Crystal	Symmetry	System	Functional	Remark	Result
wurtzite GaN	P63mc	As on N's site next to a vacancy of N, in its lowest form at each charge	HSE06	its two charges lie on unlike sites or axes; not checked against measurements	transition level above valence band (+1/0) 2.72 eV; pressure coefficient of the transition level's height above the valence band (+1/0) -9 meV/GPa; pressure coefficient of the transition level's depth below the conduction band (+1/0) 47 meV/GPa
4H-silicon carbide	P6$_{3}$mc	Si-site Au, lattice site of multiplicity 2 and Wyckoff letter b, bonded to 4 C, bond lengths averaging 1.89 Å	r2SCAN with HSE06 band edges	spin-orbit coupling matters here, and is left out; less sure for a partly filled d or f shell; the host's gap may be too narrow	transition level above valence band (+2/+1) 0.32 eV; transition level below conduction band (+2/+1) 2.82 eV; transition level above valence band (+1/0) 0.76 eV; transition level below conduction band (+1/0) 2.38 eV; transition level above valence band (0/-1) 1.75 eV; transition level below conduction band (0/-1) 1.39 eV
α-gallium(III) oxide	R$\bar{3}$c	Ga-site Hf	DD-RSH-CAM + a hydrogenic model with r2SCAN's band mass	spin-orbit coupling matters here, and is left out; less sure for a partly filled d or f shell; the host's gap may be too wide; this method missed its lab check	transition level above valence band (+1/0) 5.89 eV; transition level below conduction band (+1/0) 0.02 eV
Ge_ad on free-standing ML 2H-MoS$_{2}$	-	-	rev-vdW-DF2	such values missed their lab check	transition level above valence band (0/-1) 2.08 eV; transition level below conduction band (0/-1) -0.36 eV; transition level relative to the vacuum level (0/-1) -4.08 eV